[r2SCAN+rVV10] scandium niobium selenide (ScNbSe₄) (P4₁22, No. 91): net moment = 0.00 μB/atom
[r2SCAN+rVV10] Cr₂Sn intermetallic (P4/nmm, No. 129): net moment = 0.00 μB/atom
[r2SCAN] scandium gallium boride (Sc₂GaB₂) (P4/mbm, No. 127): net moment = 0.00 μB/atom
[r2SCAN+rVV10] Sn₂Sb₂O₅ (P2/m, No. 10): net moment = 0.00 μB/atom
[r2SCAN+rVV10] magnesium chromium arsenide (Mg₅CrAs₄) (P3m1, No. 156): net moment = 0.01 μB/atom
[r2SCAN+rVV10] iron tin selenide (FeSnSe₃) (C222, No. 21): net moment = 0.00 μB/atom
[r2SCAN] manganese iridium oxide (MnIr₃O₈) (Immm, No. 71) (remark: the magnetic order is undecided): net moment = 0.17 μB/atom
[r2SCAN+rVV10] Y2Cr2S5 (P2/c): net moment = 0.00 μB/atom